crystal, theory, remark, result
a single Ni adatom at an A step (with a square microfacet) of Ti(0001), transition-state theory on r²SCAN+rVV10 with PBEsol's prefactor, this method missed its lab check on barriers, ledge-diffusion hop rate per path along the step bottom at 25 °C 26000 s⁻¹; ledge-diffusion hop rate per path along the step bottom at 100 °C 1.1e+06 s⁻¹; ledge-diffusion hop rate per path along the step bottom at 250 °C 8.4e+07 s⁻¹; ledge-diffusion hop rate per path along the step bottom at 400 °C 9.1e+08 s⁻¹
single Au adatom at a close-packed step of Ir(100), transition-state theory on RPBE with r²SCAN+rVV10's prefactor, the same calculation in r2SCAN+rVV10 missed its lab check on barriers, ledge-diffusion hop rate per path along the step bottom at 25 °C 1.1e+07 s⁻¹; ledge-diffusion hop rate per path along the step bottom at 100 °C 1.3e+08 s⁻¹; ledge-diffusion hop rate per path along the step bottom at 250 °C 2.3e+09 s⁻¹; ledge-diffusion hop rate per path along the step bottom at 400 °C 1.1e+10 s⁻¹
one Ir adatom at the triangular-microfaceted B step of the Zr(0001) surface, transition-state theory on r²SCAN+rVV10 with PBEsol's prefactor, this method missed its lab check on barriers; the slab's magnetism may be an artefact, ledge-diffusion hop rate per path along the step bottom at 25 °C 4.9e+09 s⁻¹; ledge-diffusion hop rate per path along the step bottom at 100 °C 1.6e+10 s⁻¹; ledge-diffusion hop rate per path along the step bottom at 250 °C 6e+10 s⁻¹
lone Ti adatom at a square-microfaceted A step on Ag(111), transition-state theory on r²SCAN+rVV10, "this method missed its lab check on barriers; the adatom is metastable, as it's lower once it enters or rearranges the surface", ledge-diffusion hop rate per path along the step bottom at 25 °C 3.1e+08 s⁻¹; ledge-diffusion hop rate per path along the step bottom at 100 °C 2e+09 s⁻¹; ledge-diffusion hop rate per path along the step bottom at 250 °C 1.7e+10 s⁻¹; ledge-diffusion hop rate per path along the step bottom at 400 °C 5.4e+10 s⁻¹
single Rh adatom at a close-packed step of V(110), transition-state theory on PBEsol, "the same calculation in r2SCAN+rVV10 missed its lab check on barriers; the adatom is metastable, as it's lower once it enters or rearranges the surface", ledge-diffusion hop rate per path along the step bottom at 25 °C 880000 s⁻¹; ledge-diffusion hop rate per path along the step bottom at 100 °C 1.7e+07 s⁻¹; ledge-diffusion hop rate per path along the step bottom at 250 °C 4.9e+08 s⁻¹; ledge-diffusion hop rate per path along the step bottom at 400 °C 3.1e+09 s⁻¹
one Mg adatom at the triangular-microfaceted B step of the Au(111) surface, transition-state theory on RPBE with r²SCAN+rVV10's prefactor, the same calculation in r2SCAN+rVV10 missed its lab check on barriers, ledge-diffusion hop rate per path along the step bottom at 25 °C 4.1e+09 s⁻¹; ledge-diffusion hop rate per path along the step bottom at 100 °C 1.5e+10 s⁻¹; ledge-diffusion hop rate per path along the step bottom at 250 °C 6.6e+10 s⁻¹
a single Mn adatom at an A step (with a square microfacet) of Mg(0001), transition-state theory on r²SCAN+rVV10, "this method missed its lab check on barriers; the adatom is metastable, as it's lower once it enters or rearranges the surface", ledge-diffusion hop rate per path along the step bottom at 25 °C 3.7e+06 s⁻¹; ledge-diffusion hop rate per path along the step bottom at 100 °C 5.8e+07 s⁻¹; ledge-diffusion hop rate per path along the step bottom at 250 °C 1.3e+09 s⁻¹; ledge-diffusion hop rate per path along the step bottom at 400 °C 7.3e+09 s⁻¹
lone Pt adatom at a square-microfaceted A step on Ni(111), transition-state theory on RPBE, the same calculation in r2SCAN+rVV10 missed its lab check on barriers, ledge-diffusion hop rate per path along the step bottom at 25 °C 23000 s⁻¹; ledge-diffusion hop rate per path along the step bottom at 100 °C 950000 s⁻¹; ledge-diffusion hop rate per path along the step bottom at 250 °C 6.6e+07 s⁻¹; ledge-diffusion hop rate per path along the step bottom at 400 °C 6.9e+08 s⁻¹
a single Mg adatom at a B step (with a triangular microfacet) of Rh(111), transition-state theory on PBEsol, the same calculation in r2SCAN+rVV10 missed its lab check on barriers, ledge-diffusion hop rate per path along the step bottom at 25 °C 7e+07 s⁻¹; ledge-diffusion hop rate per path along the step bottom at 100 °C 5.8e+08 s⁻¹; ledge-diffusion hop rate per path along the step bottom at 250 °C 6.5e+09 s⁻¹; ledge-diffusion hop rate per path along the step bottom at 400 °C 2.5e+10 s⁻¹
one Au adatom at the triangular-microfaceted B step of the Pd(111) surface, transition-state theory on PBEsol, the same calculation in r2SCAN+rVV10 missed its lab check on barriers; the program warned about an electronic state, ledge-diffusion hop rate per path along the step bottom at 25 °C 2900 s⁻¹; ledge-diffusion hop rate per path along the step bottom at 100 °C 170000 s⁻¹; ledge-diffusion hop rate per path along the step bottom at 250 °C 1.7e+07 s⁻¹; ledge-diffusion hop rate per path along the step bottom at 400 °C 2.1e+08 s⁻¹
lone Bi adatom at a square-microfaceted A step on Al(111), transition-state theory on RPBE with r²SCAN+rVV10's prefactor, the same calculation in r2SCAN+rVV10 missed its lab check on barriers, ledge-diffusion hop rate per path along the step bottom at 25 °C 4.7e+06 s⁻¹; ledge-diffusion hop rate per path along the step bottom at 100 °C 6e+07 s⁻¹; ledge-diffusion hop rate per path along the step bottom at 250 °C 1.1e+09 s⁻¹; ledge-diffusion hop rate per path along the step bottom at 400 °C 5.4e+09 s⁻¹